First-principles data

Task: estimate the r2SCAN result for orthorhombic Au₂ZnSn (space group #59).
Answer: average net Bader charge per Au atom -0.63 e, average net Bader charge per Zn atom 0.55 e and average net Bader charge per Sn atom 0.72 e

Q: What does r2SCAN give for orthorhombic CaCuN (space group #63)?
A: The average net Bader charge per Ca atom is 1.48 e, the average net Bader charge per Cu atom is 0.15 e and the average net Bader charge per N atom is -1.64 e.

Q: What does r2SCAN give for monoclinic Y₃Mg₇Ir₄ (space group #12)?
A: The average net Bader charge per Y atom is 1.65 e, the average net Bader charge per Mg atom is 1.39 e and the average net Bader charge per Ir atom is -3.67 e.

Task: estimate the r2SCAN result for hexagonal La₃AgGa₃Ge₂ (space group #189).
Answer: average net Bader charge per La atom 1.38 e, average net Bader charge per Ag atom -0.71 e, average net Bader charge per Ga atom -0.30 e and average net Bader charge per Ge atom -1.27 e

Q: What does r2SCAN give for rhombohedral barium magnesium carbonate (space group #148)?
A: The average net Bader charge per Ba atom is 1.69 e, the average net Bader charge per Mg atom is 1.79 e, the average net Bader charge per C atom is 2.38 e and the average net Bader charge per O atom is -1.37 e.

Task: estimate the r2SCAN result for tetragonal La₂Rh₂AsPO₂ (space group #99).
Answer: average net Bader charge per La atom 2.00 e, average net Bader charge per Rh atom -0.25 e, average net Bader charge per As atom -0.40 e, average net Bader charge per P atom -0.41 e and average net Bader charge per O atom -1.35 e

Task: estimate the r2SCAN+rVV10 result for tetragonal FrNaPo (space group #129).
Answer: average net Bader charge per Fr atom 0.71 e, average net Bader charge per Na atom 0.81 e and average net Bader charge per Po atom -1.51 e

Task: estimate the r2SCAN+rVV10 result for monoclinic Cs₂GeB₄S₉ (space group #5).
Answer: average net Bader charge per Cs atom 0.86 e, average net Bader charge per Ge atom 1.41 e, average net Bader charge per B atom 1.71 e and average net Bader charge per S atom -1.11 e